First-principles data

MoSSe, two-dimensional (2D) nanosheet, uniaxial ε = +3.6% along the shortest lattice translation by PBE+rVV10L → energy relative to the unstrained cell 12.48 meV/atom, uniaxial stress, positive in tension 3.603 N/m
GaSe [I4/mcm], +1.2% uniaxial strain along [110] by DFT-LDA → energy relative to the unstrained cell 0.458 meV/atom, uniaxial stress, positive in tension 0.694 GPa
Mn$_2$PtNi$_5$ [P4/mmm, no. 123], -1% uniaxial strain parallel to [100] by PET-OMat-S (machine-learned potential) → energy relative to the unstrained cell 0.556 meV/atom, uniaxial stress, positive in tension -1.474 GPa
CrTiCN [Cm, no. 8], (001) biaxial strain, ε = +1% by MACE-MPA-0 (machine-learned potential) → energy relative to the unstrained cell 2.095 meV/atom, mean in-plane stress, positive in tension 3.823 GPa
α-quartz SiO$_2$ [P3$_2$21, no. 154], (0001) biaxial strain, ε = -3% by Tersoff (force field) → energy relative to the unstrained cell 8.274 meV/atom, mean in-plane stress, positive in tension -3.232 GPa
BaAg$_2$TiSe$_4$ [I222, no. 23], (010) biaxial strain, ε = -1% by DFT (PBE) → energy relative to the unstrained cell 0.769 meV/atom, mean in-plane stress, positive in tension -0.445 GPa
KNbO$_3$ [Amm2, no. 38], (100) biaxial strain, ε = +2% by DFT (PBEsol) → energy relative to the unstrained cell 5.620 meV/atom, mean in-plane stress, positive in tension 3.412 GPa
InGaNSb [P3m1, no. 156], (0001) biaxial strain, ε = +3% by MACE-MPA-0 (machine-learned potential) → energy relative to the unstrained cell 10.95 meV/atom, mean in-plane stress, positive in tension 2.567 GPa
Mo$_2$Ag$_2$Cu [I4mm, no. 107], [100]–[001] shear strain: +6.75% by EAM (force field) → energy relative to the unstrained cell 14.15 meV/atom, shear stress 4.048 GPa
ordered Sn$_{0.125}$Si$_{0.375}$Ge$_{0.5}$ [P-4m2, no. 115], +1.6% uniaxial strain parallel to [001] by DFT (PBE) → energy relative to the unstrained cell 1.731 meV/atom, uniaxial stress, positive in tension 1.479 GPa
In$_3$AlGa$_2$N$_6$ [P31m, no. 157], -3% uniaxial strain parallel to [0001] by GFN1-xTB (tight binding) → energy relative to the unstrained cell 5.437 meV/atom, uniaxial stress, positive in tension -3.819 GPa
wurtzite InSb, [1-100]–[11-20] shear strain: +0.75% by PBE+D3(BJ) → energy relative to the unstrained cell 0.089 meV/atom, shear stress 0.123 GPa
AlCl3 [C2/m], -0.75% biaxial strain in the (001) plane by PET-MAD-S 1.6+D3(BJ) (machine-learned potential) → energy relative to the unstrained cell 0.843 meV/atom, mean in-plane stress, positive in tension -0.830 GPa
Hf$_2$Zr$_2$C$_3$N [R-3m, no. 166], (0001) biaxial strain, ε = -3.6% by SevenNet-l3i5 (machine-learned potential) → energy relative to the unstrained cell 51.39 meV/atom, mean in-plane stress, positive in tension -18.86 GPa
K$_2$Te$_3$ [Pnma, no. 62], [010]–[001] shear strain: +3.6% by PET-OMat-S (machine-learned potential) → energy relative to the unstrained cell 0.890 meV/atom, shear stress 0.194 GPa
Y$_2$OTe$_2$ [P-6m2, no. 187], +2% axial strain along [0001] at fixed cross-section by SevenNet-0+D3(BJ) (machine-learned potential) → energy relative to the unstrained cell 4.566 meV/atom, uniaxial stress, positive in tension 2.701 GPa